A neutral missing Cu atom in SnCu₂TeS₂ (space group Imm2) was studied in r2SCAN meta-GGA, where its change of the net moment by a vacancy equals 0.00 μB.

Within r2SCAN meta-GGA, Ga₃CoEr₂ (space group P6₃/mmc) (remark: 4f moments left out) is found to have a largest atomic moment of 1.25 μB, a magnetisation of 0.00 T, a size of the spin polarisation at Fermi level of 0.00 % and a lead of parallel spins over the best other order of -4 meV per magnetic atom.

Within r2SCAN meta-GGA, a (111)-oriented Ga₂AuZr surface (space group P4/mmm) is found to have a work function of 4.25 eV.

Lu16V15O60(AsO4) (space group I-4m2) was studied in r2SCAN meta-GGA, where its volume equals 12.7 Å³/atom.

a (100)-oriented super-Cmcm indium monoantimonide surface was studied in r2SCAN+rVV10, where its work function equals 4.27 eV. Experiment gives InSb (zincblende, F-43m) a work function of 4.8 eV (300 K).

Within r2SCAN meta-GGA, a (001)-oriented Bi₈Cu₃Pr₄ surface (space group P-4m2) is found to have a surface energy of 0.60 J/m2.

a (113)-oriented ordered Ta₀.₅Nb₀.₅ surface (space group Cmmm) was studied in r2SCAN meta-GGA, where its surface energy equals 2.71 J/m2.

Within r2SCAN meta-GGA, PbB₂Se₄ (space group I422) is found to have a density of 5.78 g/cm³, an energy above competing phases of 38 meV/atom and a cohesive energy of 3.92 eV/atom.